Computed values

(10-14) NiCl$_{2}$, ligand transfer Cl* + Ga(CH3)3 → CH3* + GaCl(CH3)2, which hands CH3 to a top Ni atom (originally bonded to 5 Cl), lateral cell area of 1.44 nm²; rev-vdW-DF2//r2SCAN+rVV10 (remark: not checked against measurements); adsorption energy E$_{ads}$ prior to reaction, with negative values for exothermic adsorption -0.67 eV; energy of the separated products relative to the separated reactants, in the most stable surface configuration found 0.52 eV
alpha-quartz SiO2 in P3221, C on Si's site next to Hf on Si's site, charge +1, spin 1/2, about C1 symmetry, nucleus: Si with 4 O at 1.61 to 1.62 Å, 3.94 Å from the atom with the most spin; PBEsol on HSE06 geometries (remark: the isotropic part lacks core polarization); isotropic HFCC of ²⁹Si 2.22 MHz; A$_{dip}$(²⁹Si) (A∥ = A$_{iso}$ + 2A_dip) -0.24 MHz
Ni2Al3 in P-3m1, free-standing 0.47 nm diameter [10-10] nanowire, 9 atoms per repeat, as Al5Ni4; PBEsol on rescaled r2SCAN geometries (remark: partly reconstructed from the ideal cut; functionals differ widely on its moments; its moments gain little, and may vanish with more k-points); largest atomic moment, m$_{max}$ 0.00 μ_B
gaseous Rh(Me-amd)(C2H4), name: (N,N'-dimethylacetamidinato)(ethylene)rhodium; G0W0@ωB97X-D3(BJ)//ωB97X-D3(BJ) (remark: not checked against measurements); negative of the energy of occupied level 13 relative to vacuum, counted from the highest, degenerate levels grouped 14.8 eV; negative of the energy of occupied level 14 relative to vacuum, counted from the highest, degenerate levels grouped 15.5 eV; negative of the energy of occupied level 15 relative to vacuum, counted from the highest, degenerate levels grouped 16.2 eV; negative of the energy of occupied level 16 relative to vacuum, counted from the highest, degenerate levels grouped 17.3 eV; negative of the energy of occupied level 17 relative to vacuum, counted from the highest, degenerate levels grouped 18.9 eV; negative of the energy of occupied level 18 relative to vacuum, counted from the highest, degenerate levels grouped 21.1 eV
NbP in I41md, free-standing 1.58 nm diameter [110] nanowire, 58 atoms per repeat, as Nb29P29, 300 K, current along the wire, by projection on atomic spheres; DFT-r2SCAN (remark: partly reconstructed from the ideal cut; magnetic here, unlike the bulk, perhaps spuriously; functionals differ widely on its moments); relative contribution of under-coordinated atoms to the ballistic conductance 64.0 %
polar orthorhombic (Pca21) HfO$_{2}$ with Mg on 6.25% of the cation sites and Mo on 6.25% of the cation sites, unstressed, a single quasi-random Hf$_{28}$Mg$_{2}$Mo$_{2}$O$_{64}$ supercell, uniform P reversal in which polar and spacer layers trade places; r2SCAN+rVV10; average relative displacement of anions and cations on polarization reversal 0.555 Å; path-averaged Z* per anion -1.98 e
breaking of the silicon-silicon bond in Si(SiH$_{3}$)F$_{2}$-SiH$_{3}$ (a molecular model of silicon) by the F⁻ ion in water, associative attack at 1 molar etchant, with 6 more water molecules included explicitly; PBE0-D3(BJ)/SMD//B3LYP-D4 (remark: this method missed its lab check); G$_{rel}$ of the reactant complex (RC) at 25 °C, with the infinitely separated reactants set to zero 19.6 kJ mol⁻¹; Gibbs energy of the first transition state relative to the separated reactants (Si-F forms and Si-O forms, 25 °C) 54.3 kJ/mol; free-energy difference at 25 °C (first intermediate, an adduct, minus separated reactants) 18.8 kJ mol⁻¹; relative Gibbs energy of TS2 (Si-Si cleavage, 25 °C, separated reactants = 0) 55.5 kJ mol⁻¹; Gibbs free energy of the second intermediate (bond cleaved, new group on the central atom) relative to the separated reactants at 25 °C 34.3 kJ mol⁻¹; ΔG‡ for H transfer via TS3 measured from the separated reactants at 25 °C 34.0 kJ mol⁻¹
reaction Ti(N(CH3)2)3(Cp)* → Ti(N(CH3)2)2(Cp)* + N(CH3)2* on Si-terminated C54-TiSi2(111) precovered with 13.2 H per nm², simulation cell of 1.82 nm² in the surface plane; r2SCAN+rVV10//rev-vdW-DF2 (remark: the same calculation in rev-vdW-DF2 missed its lab check on clean surfaces' barriers; the surface itself rearranges; counts from the reactant's rearranged layer; the top may be too high, as its layer is in a higher form than the reactant's; the search may have missed a lower arrangement of the layer; may include a further rebuilding of the surface); apparent activation barrier, referenced to the gas-phase reactant 0.19 eV